According to LDA, Cd substituting for Li in hcp Li (space group P63/mmc) (1 in 48) has a density of states within about 0.4 eV of the Fermi energy of 0.457 states/eV per atom.

At the PBE+D3(BJ) level, Be2Br3Cl (space group Cm) shows a cell volume per atom of 25 Å³/atom.

At the PBE level, the (100) facet of ZrO2 (space group P42/nmc) (12.7 Å thick layer) shows a mean nearest-neighbor separation of 2.064 Å, a height difference between the highest and lowest nuclei in the film of 11.17 Å and a minimum atomic pair distance r_min of 2.028 Å.

At the Stillinger-Weber (force field) level, Cd2Hg2ZnTe5 (space group R3m) shows a cell volume per atom of 33 Å³/atom.